Ba3Au4Ga2 [C2/m] was studied in r²SCAN, where its small-sphere absorption in water over the 400–700 nm range equals 36 μm²/μm³ and its small-sphere absorption in water over the 700–1350 nm range equals 7.5 μm²/μm³.
LaMn10Si2 [C2] was studied in r²SCAN, where its Si 3p orbital occupancy per atom equals 3.4 and its occupied Si 3p band center relative to the Fermi level equals -3.71 eV.